Simulation summary

Mg2BaO3 (Immm, #71), -1.5% biaxial strain in the (010) plane / PBEsol / distance from Mg to its farthest first-shell neighbor: 2.127 Å / lattice strain perpendicular to the (010) planes: 1.123 %
Ti2Mg2SrO7 (Imm2, #44), -3% uniaxial strain along [100] / r2SCAN / distance from Mg to its farthest first-shell neighbor: 2.315 Å / mean ε_trans: 1.361 %